{"formula": "the reaction Rh(C2H4)2(acac)* + H* → Rh(C2H4)2* + Hacac* on Rh(111) precovered with 10.2 H per nm²", "case": "1.57 nm² cell, Hacac: acetylacetone (enol), acac: acetylacetonate", "xc": "RPBE//rev-vdW-DF2", "remark": "only an estimate, as no saddle converged", "activation barrier with respect to the separately adsorbed reactants [eV]": 0.82}
{"formula": "reaction Al(CH3CH(CH2)CH3)3F* + ZrF3* → Al(CH3CH(CH2)CH3)2F* + Zr(CH3CH(CH2)CH3)F3* on Al-terminated D023-ZrAl3(110)", "xc": "r2SCAN+rVV10//rev-vdW-DF2", "remark": "the same calculation in rev-vdW-DF2 missed its lab check; the barrier may be too low, as DFT didn't follow the whole path", "activation barrier with respect to the separately adsorbed reactants [eV]": 0.16}
{"formula": "Ni(tmeda)Cl₂* + AlI₃* → Ni(tmeda)Cl* + AlClI₃* on the Al-terminated Ni₂Al₃(101̄1) surface", "case": "tmeda: tetramethylethylenediamine", "xc": "r2SCAN+rVV10//rev-vdW-DF2", "remark": "the same calculation in rev-vdW-DF2 missed its lab check; further bonds break past the saddle", "activation barrier with respect to the separately adsorbed reactants [eV]": 0.39}
{"formula": "reaction H2O* + O* → 2 OH* on Ni-terminated δ-Ni2Si(100) (axes b < a < c) precovered with 15.3 Si per nm²", "case": "slab cell with a surface area of 1.05 nm²", "xc": "r2SCAN+rVV10//rev-vdW-DF2", "remark": "the same calculation in rev-vdW-DF2 missed its lab check on clean surfaces' barriers; a lower minimum lies just before the saddle; the top lies below the separated reactants or products", "activation barrier with respect to the separately adsorbed reactants [eV]": -0.24}
{"formula": "elementary step HfNF₃* + H* → HfNF₂* + HF* on Hf/N-terminated HfN(100)", "xc": "optB88-vdW//rev-vdW-DF2", "remark": "the same calculation in rev-vdW-DF2 missed its lab check; a much lower path may exist; the saddle is mainly another motion than the bond's breaking; a reactant or product has no intact minimum", "activation barrier with respect to the separately adsorbed reactants [eV]": 3.47}
{"formula": "Si₃H₈* + F* → SiH₃SiH₂SiH₂* + HF* on the Si-terminated HfSi(210) surface (b < c < a)", "xc": "r2SCAN+rVV10//rev-vdW-DF2", "remark": "the same calculation in rev-vdW-DF2 missed its lab check; an adsorbate has partly split; the barrier may be too low, as DFT didn't follow the whole path", "activation barrier with respect to the separately adsorbed reactants [eV]": 1.96}
{"formula": "TaCl₅* + H* → TaCl₄* + HCl* on TaSi₂(101̄2) (Si termination, precovered with 13.8 H per nm²)", "case": "slab cell with a surface area of 1.53 nm²", "xc": "RPBE//rev-vdW-DF2", "remark": "the surface itself rearranges; the layer rearranges into a higher form than its reference, and a lower one may exist; the barrier may be too low, as DFT didn't follow the whole path; DFT didn't follow the whole path", "activation barrier with respect to the separately adsorbed reactants [eV]": 2.09}
{"formula": "the reaction MoH2Cp2* + H* → MoH2(Cp)* + CpH* on Mo(110)", "xc": "rev-vdW-DF2", "remark": "this method missed its lab check; an adsorbate's ring lies on the surface, and has nearly left its metal; the saddle is only one stage's, and another may be higher; the barrier may be far too high, as the path may not begin at the reactant's lowest pose; DFT didn't follow the whole path", "activation barrier with respect to the separately adsorbed reactants [eV]": 1.10}
{"formula": "cyclo[C(CHO)CHCHCHCH]_ad + O_ad → cyclo[C(CO)CHCHCHCH]_ad + OH_ad on the (111) surface of Pt", "xc": "optB88-vdW//rev-vdW-DF2", "remark": "the same calculation in rev-vdW-DF2 missed its lab check", "activation barrier with respect to the separately adsorbed reactants [eV]": 1.33}
{"formula": "reaction Ti(N(CH3)2)3(Cp)* + H* → Ti(N(CH3)2)3* + CpH* on Si-terminated C54-TiSi2(111) precovered with 13.2 H per nm²", "case": "slab cell with a surface area of 1.82 nm²", "xc": "RPBE//rev-vdW-DF2", "remark": "the surface itself rearranges; the layer rearranges into a lower form than its reference; the layer has a lower arrangement that the search missed; the search may have missed a lower arrangement of the layer; may include a further rebuilding of the surface; the barrier may be too low, as DFT didn't follow the whole path; only an estimate, as no saddle converged", "activation barrier with respect to the separately adsorbed reactants [eV]": 1.51}
{"formula": "reaction Ru(cymene)(chd)* + O* → Ru(cyclo[C(CH(CH3)2)CHCHC(CH2)CHCH])(chd)* + OH* on Ru(0001) precovered with 7.5 O per nm²", "case": "1.59 nm² cell, chd: 1,3-cyclohexadiene, cymene: p-cymene", "xc": "r2SCAN+rVV10//rev-vdW-DF2", "remark": "the same calculation in rev-vdW-DF2 missed its lab check on clean surfaces' barriers; includes a transfer of charge that depends on the cell, and is probably overstated", "activation barrier with respect to the separately adsorbed reactants [eV]": 1.38}
{"formula": "*AlH(CH₃)₂ + *Ti(CH₃)Cl₃ → *AlH(CH₃)₂Cl + *Ti(CH₃)Cl₂ on Al-terminated Al₃Ti(110)", "xc": "optB88-vdW//rev-vdW-DF2", "remark": "the same calculation in rev-vdW-DF2 missed its lab check", "activation barrier with respect to the separately adsorbed reactants [eV]": 0.46}